Calculated properties

Sn-doped 3C-SiC (F-43m) with 3.7% of the Si sites substituted (1.8×10²¹ cm⁻³), periodic array of neutral dopants, at the undoped r2SCAN lattice by r2SCAN (remark: not checked against measurements) => mean normal strain (ε<sub>xx</sub> + ε<sub>yy</sub> + ε<sub>zz</sub>)/3 on freeing the cell 0.605 %, ratio of linear lattice strain to dopant concentration, ε/N 3.38 Å3, computed lattice-strain contribution to the doping-induced band gap change 0.012 eV
Ia-3 In<sub>2</sub>O<sub>3</sub> containing 1.9×10²¹ Nb atoms/cm³ in place of 6.25% of the In atoms, periodic array of neutral dopants, site beside 6 O, at the undoped r2SCAN lattice, site symmetry 2 by r2SCAN (remark: not checked against measurements; another form is close in energy, and other methods may prefer it) => mean normal strain (ε<sub>xx</sub> + ε<sub>yy</sub> + ε<sub>zz</sub>)/3 on freeing the cell 0.224 %, ratio of linear lattice strain to dopant concentration, ε/N 1.17 Å3, computed lattice-strain contribution to the doping-induced band gap change -0.038 eV
P6₃mc phase of ZnO with 1.39% of its zinc atoms replaced by indium (5.9×10²⁰ cm⁻³), periodic array of neutral dopants, at the undoped r2SCAN lattice by r2SCAN (remark: not checked against measurements) => mean normal strain (ε<sub>xx</sub> + ε<sub>yy</sub> + ε<sub>zz</sub>)/3 on freeing the cell 0.194 %, lattice strain parallel to c on releasing the cell constraint 0.201 %, relative linear expansion perpendicular to c expected on cell optimization 0.190 %, ratio of linear lattice strain to dopant concentration, ε/N 3.30 Å3, computed lattice-strain contribution to the doping-induced band gap change -0.009 eV
2H-MoS<sub>2</sub> (P63/mmc) with 12.5% of the Mo atoms replaced by V (2.3×10²¹ cm⁻³), bulk layered crystal, periodic array of neutral dopants, at the undoped r2SCAN+rVV10 lattice by r2SCAN+rVV10 (remark: not checked against measurements) => mean normal strain (ε<sub>xx</sub> + ε<sub>yy</sub> + ε<sub>zz</sub>)/3 on freeing the cell -0.366 %, lattice strain parallel to c on releasing the cell constraint -1.475 %, relative linear expansion perpendicular to c expected on cell optimization 0.188 %, ratio of linear lattice strain to dopant concentration, ε/N -1.59 Å3, computed lattice-strain contribution to the doping-induced band gap change -0.083 eV
InGaZnO<sub>4</sub>:Sb (R3m, 25% substitution on the Ga site, [Sb] = 3.1×10²¹ cm⁻³), crystal with Ga and Zn in separate layers, periodic array of neutral dopants, at the undoped r2SCAN lattice by r2SCAN (remark: not checked against measurements) => mean normal strain (ε<sub>xx</sub> + ε<sub>yy</sub> + ε<sub>zz</sub>)/3 on freeing the cell 1.335 %, lattice strain parallel to c on releasing the cell constraint 0.667 %, relative linear expansion perpendicular to c expected on cell optimization 1.669 %, ratio of linear lattice strain to dopant concentration, ε/N 4.35 Å3, computed lattice-strain contribution to the doping-induced band gap change -0.138 eV
crystalline InP (F-43m) containing 6.25 Bi_P impurities per hundred P sites (1.2×10²¹ cm⁻³), periodic array of neutral dopants, at the undoped r2SCAN+rVV10 lattice by r2SCAN (remark: not checked against measurements) => mean normal strain (ε<sub>xx</sub> + ε<sub>yy</sub> + ε<sub>zz</sub>)/3 on freeing the cell 0.827 %, ratio of linear lattice strain to dopant concentration, ε/N 6.75 Å3, computed lattice-strain contribution to the doping-induced band gap change -0.145 eV
InGaZnO4 (R3m) with Sn on 11.1% of the Ga sites (1.4×10²¹ cm⁻³), crystal with Ga and Zn in separate layers, periodic array of neutral dopants, at the undoped r2SCAN lattice by r2SCAN (remark: not checked against measurements) => mean normal strain (ε<sub>xx</sub> + ε<sub>yy</sub> + ε<sub>zz</sub>)/3 on freeing the cell 0.553 %, lattice strain parallel to c on releasing the cell constraint 0.380 %, relative linear expansion perpendicular to c expected on cell optimization 0.639 %, ratio of linear lattice strain to dopant concentration, ε/N 4.06 Å3, computed lattice-strain contribution to the doping-induced band gap change -0.060 eV
bulk Ge (Fd-3m) containing Sn_Ge defects at a site fraction of 1.56% (6.8×10²⁰ cm⁻³), periodic array of neutral dopants, at the undoped r2SCAN lattice by r2SCAN => mean normal strain (ε<sub>xx</sub> + ε<sub>yy</sub> + ε<sub>zz</sub>)/3 on freeing the cell 0.251 %, ratio of linear lattice strain to dopant concentration, ε/N 3.68 Å3
2H-stacked MoSe<sub>2</sub> (P63/mmc) in which niobium substitutes for 3.12% of the molybdenum atoms (impurity density 5.0×10²⁰ cm⁻³), bulk layered crystal, periodic array of neutral dopants, at the undoped r2SCAN+rVV10 lattice by r2SCAN+rVV10 (remark: not checked against measurements; rough, as the carriers share unlike valleys) => mean normal strain (ε<sub>xx</sub> + ε<sub>yy</sub> + ε<sub>zz</sub>)/3 on freeing the cell -0.029 %, lattice strain parallel to c on releasing the cell constraint -0.600 %, relative linear expansion perpendicular to c expected on cell optimization 0.257 %, ratio of linear lattice strain to dopant concentration, ε/N -0.57 Å3, computed lattice-strain contribution to the doping-induced band gap change -0.034 eV
GaN (P63mc) with Zn on 2.78% of the Ga sites (1.2×10²¹ cm⁻³), periodic array of neutral dopants, at the undoped r2SCAN lattice by r2SCAN (remark: not checked against measurements) => mean normal strain (ε<sub>xx</sub> + ε<sub>yy</sub> + ε<sub>zz</sub>)/3 on freeing the cell 0.043 %, lattice strain parallel to c on releasing the cell constraint 0.136 %, relative linear expansion perpendicular to c expected on cell optimization -0.003 %, ratio of linear lattice strain to dopant concentration, ε/N 0.36 Å3, computed lattice-strain contribution to the doping-induced band gap change -0.013 eV
ZnO (P63mc) with I on 6.25% of the O sites (2.6×10²¹ cm⁻³), periodic array of neutral dopants, at the undoped r2SCAN lattice by r2SCAN (remark: not checked against measurements) => mean normal strain (ε<sub>xx</sub> + ε<sub>yy</sub> + ε<sub>zz</sub>)/3 on freeing the cell 2.175 %, lattice strain parallel to c on releasing the cell constraint 2.533 %, relative linear expansion perpendicular to c expected on cell optimization 1.996 %, ratio of linear lattice strain to dopant concentration, ε/N 8.22 Å3, computed lattice-strain contribution to the doping-induced band gap change -0.104 eV
In2O3 (Ia-3) with Cl on 4.17% of the O sites (1.9×10²¹ cm⁻³), periodic array of neutral dopants, at the undoped r2SCAN lattice by r2SCAN (remark: not checked against measurements) => mean normal strain (ε<sub>xx</sub> + ε<sub>yy</sub> + ε<sub>zz</sub>)/3 on freeing the cell 1.104 %, ratio of linear lattice strain to dopant concentration, ε/N 5.78 Å3, computed lattice-strain contribution to the doping-induced band gap change -0.188 eV
heavily germanium-doped GaN (P63mc, 6.25% of the gallium replaced, 2.7×10²¹ dopant atoms/cm³), periodic array of neutral dopants, at the undoped r2SCAN lattice by r2SCAN (remark: not checked against measurements) => mean normal strain (ε<sub>xx</sub> + ε<sub>yy</sub> + ε<sub>zz</sub>)/3 on freeing the cell 0.366 %, lattice strain parallel to c on releasing the cell constraint 0.501 %, relative linear expansion perpendicular to c expected on cell optimization 0.298 %, ratio of linear lattice strain to dopant concentration, ε/N 1.33 Å3, computed lattice-strain contribution to the doping-induced band gap change -0.080 eV
Al-doped 3C-SiC (F-43m) with 6.25% of the Si sites substituted (3.0×10²¹ cm⁻³), periodic array of neutral dopants, at the undoped r2SCAN lattice by r2SCAN (remark: not checked against measurements) => mean normal strain (ε<sub>xx</sub> + ε<sub>yy</sub> + ε<sub>zz</sub>)/3 on freeing the cell 0.350 %, ratio of linear lattice strain to dopant concentration, ε/N 1.16 Å3, computed lattice-strain contribution to the doping-induced band gap change 0.007 eV
F-doped SnO<sub>2</sub> (P42/mnm, 3.12% of O sites substituted, 1.7×10²¹ cm⁻³), periodic array of neutral dopants, at the undoped r2SCAN lattice by r2SCAN (remark: not checked against measurements) => mean normal strain (ε<sub>xx</sub> + ε<sub>yy</sub> + ε<sub>zz</sub>)/3 on freeing the cell 0.476 %, lattice strain parallel to c on releasing the cell constraint 0.599 %, relative linear expansion perpendicular to c expected on cell optimization 0.415 %, ratio of linear lattice strain to dopant concentration, ε/N 2.76 Å3, computed lattice-strain contribution to the doping-induced band gap change -0.171 eV
SnO<sub>2</sub> (P42/mnm) doped on the Sn site at an atomic ratio Sb/(Sb + Sn) = 2.08% (5.7×10²⁰ cm⁻³), periodic array of neutral dopants, at the undoped r2SCAN lattice by r2SCAN (remark: not checked against measurements) => mean normal strain (ε<sub>xx</sub> + ε<sub>yy</sub> + ε<sub>zz</sub>)/3 on freeing the cell 0.095 %, lattice strain parallel to c on releasing the cell constraint 0.124 %, relative linear expansion perpendicular to c expected on cell optimization 0.080 %, ratio of linear lattice strain to dopant concentration, ε/N 1.65 Å3, computed lattice-strain contribution to the doping-induced band gap change -0.034 eV
Ge-site-doped SiGe (F-43m) with 7.3×10²⁰ Ga atoms per cm³ (3.12% of that sublattice), ordered alloy, periodic array of neutral dopants, at the undoped r2SCAN lattice by r2SCAN (remark: not checked against measurements) => mean normal strain (ε<sub>xx</sub> + ε<sub>yy</sub> + ε<sub>zz</sub>)/3 on freeing the cell 0.014 %, ratio of linear lattice strain to dopant concentration, ε/N 0.19 Å3, computed lattice-strain contribution to the doping-induced band gap change 0.001 eV
bulk Si (Fd-3m) containing Te_Si defects at a site fraction of 1.56% (7.7×10²⁰ cm⁻³), periodic array of neutral dopants, at the undoped r2SCAN lattice by r2SCAN => mean normal strain (ε<sub>xx</sub> + ε<sub>yy</sub> + ε<sub>zz</sub>)/3 on freeing the cell 0.260 %, ratio of linear lattice strain to dopant concentration, ε/N 3.36 Å3
nitrogen-doped diamond (Fd-3m, 0.781% of C sites substituted, 1.4×10²¹ cm⁻³), periodic array of neutral dopants, at the undoped r2SCAN lattice, site symmetry 3m by r2SCAN => mean normal strain (ε<sub>xx</sub> + ε<sub>yy</sub> + ε<sub>zz</sub>)/3 on freeing the cell 0.074 %, ratio of linear lattice strain to dopant concentration, ε/N 0.53 Å3
cubic SiC (3C, F-43m) doped with 7.6×10²⁰ cm⁻³ Ge (1.56% of the Si sites), periodic array of neutral dopants, at the undoped r2SCAN lattice by r2SCAN (remark: not checked against measurements) => mean normal strain (ε<sub>xx</sub> + ε<sub>yy</sub> + ε<sub>zz</sub>)/3 on freeing the cell 0.078 %, ratio of linear lattice strain to dopant concentration, ε/N 1.03 Å3, computed lattice-strain contribution to the doping-induced band gap change 0.002 eV
As-site-doped GaAs (F-43m) with 6.9×10²⁰ Se atoms per cm³ (3.12% of that sublattice), periodic array of neutral dopants, at the undoped r2SCAN lattice by r2SCAN (remark: rough, as the carriers share unlike valleys) => mean normal strain (ε<sub>xx</sub> + ε<sub>yy</sub> + ε<sub>zz</sub>)/3 on freeing the cell 0.250 %, ratio of linear lattice strain to dopant concentration, ε/N 3.65 Å3
monoclinic β-Ga<sub>2</sub>O<sub>3</sub> (C2/m) with 8.33% of the Ga atoms replaced by Lu (3.2×10²¹ cm⁻³), periodic array of neutral dopants, site beside 6 O, at the undoped r2SCAN lattice by r2SCAN (remark: not checked against measurements) => mean normal strain (ε<sub>xx</sub> + ε<sub>yy</sub> + ε<sub>zz</sub>)/3 on freeing the cell 1.032 %, lattice strain along a if the cell were freed 1.056 %, lattice strain along b if the cell were freed 1.376 %, lattice strain normal to a and b if the cell were freed 0.663 %, ratio of linear lattice strain to dopant concentration, ε/N 3.25 Å3, computed lattice-strain contribution to the doping-induced band gap change -0.245 eV
P63mc 4H-SiC with 1.56% substitution of C by Al (7.6×10²⁰ cm⁻³), periodic array of neutral dopants, site beside 4 Si (hexagonal), at the undoped r2SCAN lattice, site symmetry 3m by r2SCAN (remark: not checked against measurements; another form is close in energy, and other methods may prefer it) => mean normal strain (ε<sub>xx</sub> + ε<sub>yy</sub> + ε<sub>zz</sub>)/3 on freeing the cell 0.474 %, lattice strain parallel to c on releasing the cell constraint 0.587 %, relative linear expansion perpendicular to c expected on cell optimization 0.418 %, ratio of linear lattice strain to dopant concentration, ε/N 6.27 Å3, computed lattice-strain contribution to the doping-induced band gap change -0.008 eV
Ge-site-doped SiGe (F-43m) with 2.2×10²⁰ Bi atoms per cm³ (0.926% of that sublattice), ordered alloy, periodic array of neutral dopants, at the undoped r2SCAN lattice by r2SCAN (remark: not checked against measurements) => mean normal strain (ε<sub>xx</sub> + ε<sub>yy</sub> + ε<sub>zz</sub>)/3 on freeing the cell 0.092 %, ratio of linear lattice strain to dopant concentration, ε/N 4.25 Å3, computed lattice-strain contribution to the doping-induced band gap change 0.004 eV